Calculated properties

YZr4C4O (I4/m, tetragonal) (spin-orbit: if heavy) was studied in r2SCAN, where its electrical resistivity of a square nanowire 8 nm wide at room temperature (r2SCAN, with any SOC correction) equals 25.4 μΩ-cm.
Ti4In2CN (P-3m1, trigonal) (spin-orbit: if heavy) was studied in r2SCAN, where its electrical resistivity of a square nanowire 8 nm wide at room temperature (r2SCAN, with any SOC correction) equals 34.8 μΩ-cm.
Within r2SCAN, Sr2C12HF (P-6m2, hexagonal) is found to have an electrical resistivity of a square nanowire 8 nm wide at room temperature (r2SCAN, with any SOC correction) of 13.5 μΩ-cm, a Drude momentum relaxation time of electrons at room temperature in r2SCAN, with any spin-orbit coupling correction included of 23.6 fs, a ρph(77 K) from Ziman's formula (r2SCAN, with any SOC correction) of 1.11 μΩ-cm, a plasma frequency (r2SCAN, with any SOC correction) of 4.70 eV, a d ln ρe-ph/dT at room temperature (r2SCAN, SOC-corrected where applicable) of 0.567 % per K and a maximum-to-minimum directional resistivity ratio of 33.88.
CaY2Cu15 (P6/mmm, hexagonal) (spin-orbit: if heavy) was studied in r2SCAN, where its electrical resistivity of a square nanowire 8 nm wide at room temperature (r2SCAN, with any SOC correction) equals 12.2 μΩ-cm.
Within r2SCAN, CaZn (Pm-3m, cubic) (spin-orbit: if heavy) is found to have an electrical resistivity of a square nanowire 8 nm wide at room temperature (r2SCAN, with any SOC correction) of 21.1 μΩ-cm and a phonon-limited mass resistivity at room temperature of 52.6 μΩ cm g/cm³.
Within r2SCAN, Cr5C4N (Amm2, orthorhombic) (spin-orbit: if heavy) is found to have an electrical resistivity of a square nanowire 8 nm wide at room temperature (r2SCAN, with any SOC correction) of 13.4 μΩ-cm.
Within r2SCAN, ScZr2C3 (Immm) (spin-orbit: if heavy) is found to have an electrical resistivity of a square nanowire 8 nm wide at room temperature (r2SCAN, with any SOC correction) of 15.9 μΩ-cm.
CaCu2Al (R-3m, rhombohedral) was studied in r2SCAN, where its electrical resistivity of a square nanowire 8 nm wide at room temperature (r2SCAN, with any SOC correction) equals 30.3 μΩ-cm, its Drude momentum relaxation time of electrons at room temperature in r2SCAN, with any spin-orbit coupling correction included equals 10.2 fs, its ρph(77 K) from Ziman's formula (r2SCAN, with any SOC correction) equals 3.47 μΩ-cm, its plasma frequency (r2SCAN, with any SOC correction) equals 4.70 eV, its d ln ρe-ph/dT at room temperature (r2SCAN, SOC-corrected where applicable) equals 0.364 % per K and its maximum-to-minimum directional resistivity ratio from r2SCAN with any spin-orbit coupling correction equals 1.28.
Within r2SCAN, Cu7Ag (Pmmm) is found to have an electrical resistivity of a square nanowire 8 nm wide at room temperature (r2SCAN, with any SOC correction) of 8.5 μΩ-cm, a Drude transport lifetime τtr at room temperature of 31.8 fs, a ρph(77 K) from Ziman's formula (r2SCAN, with any SOC correction) of 0.32 μΩ-cm, a Drude plasma frequency calculated with r2SCAN of 8.58 eV, a d ln ρe-ph/dT at room temperature (r2SCAN, SOC-corrected where applicable) of 0.361 % per K and a maximum-to-minimum directional resistivity ratio from r2SCAN with any spin-orbit coupling correction of 1.16.
LiMg2Ga (Fm-3m, cubic) (spin-orbit: if heavy) was studied in r2SCAN, where its electrical resistivity of a square nanowire 8 nm wide at room temperature (r2SCAN, with any SOC correction) equals 58.3 μΩ-cm.
CuBe7B2 (P4mm, tetragonal) (spin-orbit: if heavy) was studied in r2SCAN, where its electrical resistivity of a square nanowire 8 nm wide at room temperature (r2SCAN, with any SOC correction) equals 17.0 μΩ-cm.
BaMgZn12 (Fm-3c, cubic) (spin-orbit: if heavy) was studied in r2SCAN, where its electrical resistivity of a square nanowire 8 nm wide at room temperature (r2SCAN, with any SOC correction) equals 68.8 μΩ-cm.
Within r2SCAN, Sc2TcAl (Fm-3m) (spin-orbit: if heavy) is found to have an electrical resistivity of a square nanowire 8 nm wide at room temperature (r2SCAN, with any SOC correction) of 27.7 μΩ-cm.
Sr7YO8 (Fm-3m, cubic) (spin-orbit: if heavy) was studied in r2SCAN, where its electrical resistivity of a square nanowire 8 nm wide at room temperature (r2SCAN, with any SOC correction) equals 72.3 μΩ-cm.
Within r2SCAN, MgBeBN (P-3m1, trigonal) (spin-orbit: if heavy) is found to have an electrical resistivity of a square nanowire 8 nm wide at room temperature (r2SCAN, with any SOC correction) of 52.4 μΩ-cm.
Nb2BC (Cmcm) (spin-orbit: if heavy) was studied in r2SCAN, where its electrical resistivity of a square nanowire 8 nm wide at room temperature (r2SCAN, with any SOC correction) equals 37.7 μΩ-cm.
CaLaSe2 (P4/mmm, tetragonal) (spin-orbit: if heavy) was studied in r2SCAN, where its electrical resistivity of a square nanowire 8 nm wide at room temperature (r2SCAN, with any SOC correction) equals 38.5 μΩ-cm.
Zr2B2C (P6_3/mmc, hexagonal) (spin-orbit: if heavy) was studied in r2SCAN, where its electrical resistivity of a square nanowire 8 nm wide at room temperature (r2SCAN, with any SOC correction) equals 24.9 μΩ-cm.
Within r2SCAN, Sc4BeB3O2 (P-6m2, hexagonal) (spin-orbit: if heavy) is found to have an electrical resistivity of a square nanowire 8 nm wide at room temperature (r2SCAN, with any SOC correction) of 43.6 μΩ-cm.
TiAlB4 (P6/mmm, hexagonal) (spin-orbit: if heavy) was studied in r2SCAN, where its electrical resistivity of a square nanowire 8 nm wide at room temperature (r2SCAN, with any SOC correction) equals 22.9 μΩ-cm.
ScZrB2N (R3m, rhombohedral) (spin-orbit: if heavy) was studied in r2SCAN, where its electrical resistivity of a square nanowire 8 nm wide at room temperature (r2SCAN, with any SOC correction) equals 40.4 μΩ-cm.
Nb3Be2Ga2Si2 (Immm) (spin-orbit: if heavy) was studied in r2SCAN, where its electrical resistivity of a square nanowire 8 nm wide at room temperature (r2SCAN, with any SOC correction) equals 26.5 μΩ-cm.
Within r2SCAN, rock-salt titanium(III) nitride is found to have an electrical resistivity of a square nanowire 8 nm wide at room temperature (r2SCAN, with any SOC correction) of 21.1 μΩ-cm, a Drude momentum relaxation time of electrons at room temperature in r2SCAN, with any spin-orbit coupling correction included of 4.8 fs, a ρph(77 K) from Ziman's formula (r2SCAN, with any SOC correction) of 1.19 μΩ-cm, a plasma frequency (r2SCAN, with any SOC correction) of 7.86 eV, a phonon-limited TCR at room temperature of 0.435 % per K and a maximum-to-minimum directional resistivity ratio from r2SCAN with any spin-orbit coupling correction of 1.00.
Zr2Al5Si (C2/m, monoclinic) was studied in r2SCAN, where its electrical resistivity of a square nanowire 8 nm wide at room temperature (r2SCAN, with any SOC correction) equals 39.9 μΩ-cm, its Drude momentum relaxation time of electrons at room temperature in r2SCAN, with any spin-orbit coupling correction included equals 26.0 fs, its ρph(77 K) from Ziman's formula (r2SCAN, with any SOC correction) equals 1.22 μΩ-cm, its Drude plasma frequency calculated with r2SCAN equals 4.03 eV, its d ln ρe-ph/dT at room temperature (r2SCAN, SOC-corrected where applicable) equals 0.396 % per K and its maximum-to-minimum directional resistivity ratio from r2SCAN with any spin-orbit coupling correction equals 1.14.
Within r2SCAN, MgSc4N4 (I4/mmm, tetragonal) (spin-orbit: if heavy) is found to have an electrical resistivity of a square nanowire 8 nm wide at room temperature (r2SCAN, with any SOC correction) of 99.3 μΩ-cm.
FeB-type zirconium monosilicide was studied in r2SCAN, where its electrical resistivity of a square nanowire 8 nm wide at room temperature (r2SCAN, with any SOC correction) equals 54.4 μΩ-cm, its Drude momentum relaxation time of electrons at room temperature in r2SCAN, with any spin-orbit coupling correction included equals 30.6 fs, its ρph(77 K) from Ziman's formula (r2SCAN, with any SOC correction) equals 1.94 μΩ-cm, its plasma frequency (r2SCAN, with any SOC correction) equals 2.85 eV, its d ln ρe-ph/dT at room temperature (r2SCAN, SOC-corrected where applicable) equals 0.402 % per K and its maximum-to-minimum directional resistivity ratio equals 1.07.
Within r2SCAN, Sc3NbBe4Si4 (P-3m1, trigonal) (spin-orbit: if heavy) is found to have an electrical resistivity of a square nanowire 8 nm wide at room temperature (r2SCAN, with any SOC correction) of 42.2 μΩ-cm.
Pd2Al (Fm-3m, cubic) (spin-orbit: if heavy) was studied in r2SCAN, where its electrical resistivity of a square nanowire 8 nm wide at room temperature (r2SCAN, with any SOC correction) equals 24.7 μΩ-cm.
NiCuGaAl (F-43m, cubic) (spin-orbit: if heavy) was studied in r2SCAN, where its electrical resistivity of a square nanowire 8 nm wide at room temperature (r2SCAN, with any SOC correction) equals 18.3 μΩ-cm.
Mg3B5C (Cmmm, orthorhombic) was studied in r2SCAN, where its electrical resistivity of a square nanowire 8 nm wide at room temperature (r2SCAN, with any SOC correction) equals 18.5 μΩ-cm, its Drude momentum relaxation time of electrons at room temperature in r2SCAN, with any spin-orbit coupling correction included equals 26.2 fs, its ρph(77 K) from Ziman's formula (r2SCAN, with any SOC correction) equals 0.10 μΩ-cm, its plasma frequency (r2SCAN, with any SOC correction) equals 5.37 eV, its d ln ρe-ph/dT at room temperature (r2SCAN, SOC-corrected where applicable) equals 0.672 % per K and its maximum-to-minimum directional resistivity ratio from r2SCAN with any spin-orbit coupling correction equals 2.34.
Within r2SCAN, Sc3TiB8 (Fmmm) is found to have an electrical resistivity of a square nanowire 8 nm wide at room temperature (r2SCAN, with any SOC correction) of 22.9 μΩ-cm, a Drude momentum relaxation time of electrons at room temperature in r2SCAN, with any spin-orbit coupling correction included of 20.9 fs, a ρph(77 K) from Ziman's formula (r2SCAN, with any SOC correction) of 0.27 μΩ-cm, a plasma frequency (r2SCAN, with any SOC correction) of 4.82 eV, a phonon-limited TCR at room temperature of 0.555 % per K and a maximum-to-minimum directional resistivity ratio from r2SCAN with any spin-orbit coupling correction of 1.15.
Within r2SCAN, Ti2InP (P6_3/mmc, hexagonal) (spin-orbit: if heavy) is found to have an electrical resistivity of a square nanowire 8 nm wide at room temperature (r2SCAN, with any SOC correction) of 37.0 μΩ-cm.